DFT results

Al7BN8 (Cm), substitutional Ru impurity at the Al site, chemically ordered alloy, 4b site, 4 N neighbors, mean bond length 1.90 Å | DD-RSH-CAM | distance between Ru and its nearest neighbor N in the -3 charge state: 2.09 Å | Ru off-site displacement, q = -3: 0.51 Å | distance between Ru and its nearest neighbor N in the -4 charge state: 2.16 Å | Ru off-site displacement, q = -4: 0.58 Å